Calculated properties

Crystal & Space group & Functional & Atomic volume [A^3/atom] \\
\hline
tetragonal In3Te2S & I4/mmm & MACE-MPA-0 (machine-learned potential) & 29.0 \\